Computed values

| formula | space group | theory | spectral position of the reflectivity minimum [nm] | reflectivity at the dip wavelength [%] |
|---|---|---|---|---|
| YPdPtAl | P63mc | r2SCAN | 490 | 37 |
| La3Ir2Si4 | C2/m | r2SCAN | 570 | 41 |
| La3Ag2Zn | P4/mmm | r2SCAN | 600 | 53 |
| Y2ScIn | Imm2 | r2SCAN | 440 | 46 |
| Sc2Mg2Ti | I4/mmm | r2SCAN | 440 | 53 |
| HfTaGa | Ima2 | r2SCAN | 520 | 47 |
| BaLaPt2Sb2 | P-3m1 | r2SCAN+rVV10 | 470 | 28 |
| SrCa3Au | Pm-3m | r2SCAN | 440 | 47 |
| LaAg4Al8 | I4/mmm | r2SCAN | 520 | 65 |
| Mg4In2N | I41/amd | r2SCAN | 660 | 51 |
| Fe2CoRh | P4/mmm | r2SCAN | 660 | 50 |
| FeCo5 | P4/mmm | r2SCAN | 400 | 56 |
| ScZr5Ru4 | P4/mmm | r2SCAN | 440 | 48 |
| La2Sc2As2O | I4/mmm | r2SCAN | 550 | 21 |
| Ti5Ge3 | P63/mcm | r2SCAN | 390 | 38 |
| CrMnFe2 | P4mm | r2SCAN | 440 | 52 |
| rhombohedral perovskite LaNiO3 | - | r2SCAN+U | 490 | 12 |
| Y3Mg3AgGa2 | P-62m | r2SCAN | 620 | 56 |
| Hf2GeN | P63/mmc | r2SCAN | 560 | 53 |
| LaScAgZn | F-43m | r2SCAN | 510 | 33 |
| TiRh3Ga2 | P4/mmm | r2SCAN | 460 | 47 |
| CaIrCuGe2 | I-4m2 | r2SCAN | 530 | 30 |
| TiCoIr2 | P4/mmm | r2SCAN | 630 | 56 |
| Gd2CCl | R-3m | r2SCAN | 700 | 18 |